First-principles data

A (110) slab of full-Heusler SnPd<sub>2</sub>Y (4.7 Å film) was studied in HISS (remark: doubtful), where its density of states within about 0.2 eV of the Fermi level equals 0.392 states/eV per atom. Within r2SCAN, a (010) slab of WCs<sub>2</sub>O<sub>2</sub>F<sub>4</sub> [C2/m] (6.1 Å film) is found to have an ionization potential of 5.65 eV. Within PBEsol, Zn<sub>3</sub>Mg<sub>2</sub>S<sub>5</sub> [C2] is found to have a shear modulus (Hill average) of 25.94 GPa, a Young's modulus (Hill average) of 69.20 GPa, a Poisson's ratio (Hill average) of 0.334, a longitudinal speed of sound in a polycrystal of 5.631 km/s, a transverse speed of sound in a polycrystal of 2.812 km/s and an elastic Debye temperature of 343.2 K. A (001) slab of AlTaB [Cmcm] (6.2 Å film) was studied in HSE06, where its density of states within about 0.2 eV of the Fermi level equals 0.293 states/eV per atom. A (001)-cut slab of Mn<sub>6</sub>MoTi<sub>5</sub> (about 12 Å thick ({110} on the underlying cubic axes), with Hf for the outermost Ti) was studied in SOGGA, where its density of states within about 0.2 eV of the Fermi level equals 0.940 states/eV per atom, its spin polarisation near the Fermi level equals -34.12 % and its largest spin moment on one atom equals 1.650 μB. HfTiSiGeO8 [Imm2] was studied in r2SCAN, where its mean electron effective mass equals 1.05 electron masses. Within SCAN+rVV10, Ni<sub>7</sub>Ge [P-6m2] is found to have a formation energy of -0.11 eV per atom. Ga<sub>Cd</sub> in CdSrRb<sub>2</sub>As<sub>2</sub> [P-4m2] (1 in 4) was studied in PET-OMat-S (machine-learned potential), where its substitution energy equals 0.47 eV. Within HSE06, a neutral H interstitial in CuGa4AlO8 [F-43m] (28-atom cell, from the pure elements) (remark: doubtful: it includes the strain energy of another functional's geometry) is found to have a formation energy of 2.19 eV. Within HLE17, the (010) surface of In2PAs [Pmc21] (21.9 Å film) is found to have an ionization potential of 6.09 eV. A (100) slab of PbKF<sub>2</sub>Br [Cmcm] (11.9 Å film) was studied in HSE06, where its mean distance to the nearest neighbour equals 2.576 Å, its distance between the film's outermost nuclei equals 12.19 Å and its shortest distance between two atoms equals 2.243 Å. A (010) slab of InZr<sub>5</sub> [Cmmm] (20.4 Å film) was studied in HISS, where its theoretical band gap equals 0.00 eV. Within r2SCAN+D4, neutral Va<sub>Ag</sub> (site 2 of 2) in AgPS<sub>4</sub> [P-1] (36-atom cell, from the pure elements) is found to have a formation energy of 1.64 eV. Within PBEsol, Zn<sub>2</sub>PdK<sub>2</sub>Cl<sub>8</sub> [C2/m] is found to have a mean distance from Zn to its 4 nearest neighbours of 2.298 Å. A (101) slab of Cu<sub>2</sub>NiTi [P4/nmm] (8.8 Å film) was studied in r2SCAN, where its surface energy equals 2.38 J/m². Within rev-vdW-DF2, a (110) slab of WNb [Amm2] (8.3 Å film) (remark: doubtful: it includes the strain energy of another functional's geometry) is found to have a surface energy of 3.33 J/m².